InGaAlP₃ (space group Cm), -0.75% biaxial strain in the (100) plane by GGA-PBE → hole mass (harmonic mean over directions) 0.247 m_e, energy relative to the unstrained cell 1.264 meV/atom, mean in-plane stress, positive in tension -1.153 GPa
ScCuCr2S4 (space group P4/mmm) by GGA-PBE → volume 16.6 Å³/atom
Li₄AgInSn₂ (space group R-3m) by DFT-LDA → density of states within about 0.2 eV of the Fermi level 0.329 states/eV per atom
ZrS₂, two-dimensional crystal, +1.2% uniaxial strain in its plane, at right angles to a shortest lattice vector by HSE06@PBE → ionization energy 6.92 eV
SnSiO₄ (space group P2), at 3 GPa by HSE06@PBE → computed smallest direct gap 4.041 eV
LiNi4Au2Cd (space group Pmmm) by DFT-LDA → formation energy 0.08 eV/atom
AlPb₂NbO₆ (space group Amm2), Amm2 order with 67% unlike pairs by SevenNet-0+D3(BJ) (machine-learned potential) → formation energy -2.16 eV/atom
NiCu (space group Cmmm), at 9 GPa by GGA-PBE → lattice constant a 2.585 Å, lattice constant b 4.088 Å, lattice constant c 4.103 Å, density 9.361 g/cm³, mean distance to the nearest neighbour 2.419 Å, shortest distance from Ni to its first shell of neighbours 2.419 Å
AsTaO4 (space group Cmmm) by PW91 (remark: doubtful: it includes the strain energy of another functional's geometry) → formation energy -2.04 eV/atom
PtPd2NiSi2 (space group P3m1) by PET-OMat-S (machine-learned potential) (remark: without LO-TO splitting) → highest zone-center phonon frequency 343 cm-1
Ge₉Si (space group I-4m2) by PBE+D3(BJ) → elastic constant C44 60.66 GPa
KAgBr₂ (space group P-3m1), +1.5% biaxial strain in the (0001) plane, other dimensions held by GGA-PBEsol → static dielectric constant 9.0